DFT results

According to SevenNet-l3i5+D3(BJ) (machine-learned potential), a neutral vacancy on the tin sublattice (site 1 of 3) in Sn3S5Se (P3m1) (36-atom supercell, referenced to the pure elements) has a ΔEf of 3.43 eV.
At the r²SCAN level, the (101) surface of Zr2Ni (I4/mcm) (4.0 Å film) shows a vacuum work function of 3.57 eV.
At the r²SCAN level, In2Ga4AsP5 (Cm) shows a ΔHf of -0.44 eV atom⁻¹.
According to PBE, the (010) surface plane of TaW (Cmmm) (film thickness 6.9 Å) has a mean density of states in a window of roughly ±0.2 eV centred on EF of 0.954 states/eV per atom.
According to LDA, the (100) surface plane of LaRhGe3 (I4mm) (film thickness 4.4 Å) has a mean density of states in a window of roughly ±0.2 eV centred on EF of 0.698 states/eV per atom.
At the HSE06 level, a neutral Al-on-P antisite (next to 3 Al and 1 In) in InAl4P3As2 (R3m) (40-atom cell) shows a calculated energy separation between the highest filled and lowest empty states of 0.000 eV.
At the PBE+D3(BJ) level, the (10-10) surface plane of Al2InN3 (P-3m1) (film thickness 10.5 Å) shows a calculated Eg of 0.00 eV.
At the PET-OMat-S (machine-learned potential) level, gallium incorporated on the zinc sublattice (site 3 of 3) in MgZnO2 (Amm2) (1 in every 6 substituted) shows a substitutional energy of 1.03 eV.
At the LDA level, a neutral vacancy on the tellurium sublattice (site 2 of 3) in Mo2SeTe3 (P3m1) (24-atom supercell, referenced to the pure elements) (remark: doubtful: it includes the strain energy of another functional's geometry) shows a ΔEf of 3.13 eV.
At the PBE level, a neutral vacancy on the silicon sublattice in C54 titanium disilicide (Fddd) (36-site supercell, μ_Si at the Si-rich limit) shows a ΔEf of 2.44 eV.
At the r2SCAN+rVV10 level, a freestanding sheet of Hf2SSe3 (Pm) (2-layer) shows a harmonic mean of the directional hole effective masses of 0.208 m_0.
According to PBE, a freestanding sheet of InBiSb4Se6Te3 (remark: doubtful) has an electron affinity χ of 4.48 eV.
At the PBE level, alpha-tin (Fd-3m) (remark: doubtful) shows a mean density of states in a window of roughly ±0.2 eV centred on EF of 0.088 states/eV per atom.
At the PBEsol level, the (111) surface plane of L12 Fe3Ni (film thickness 4.0 Å) shows a vacuum work function of 4.96 eV.
At the PET-OMAD-S (machine-learned potential) level, the (101) surface plane of IrCoSi4 (P4/mmm) (film thickness 12.8 Å) shows a surface formation energy of 1.29 J m-2.
According to revPBE, the (010) surface plane of Mo3Al (Immm) (film thickness 8.8 Å) has a mean density of states in a window of roughly ±0.2 eV centred on EF of 0.877 states/eV per atom.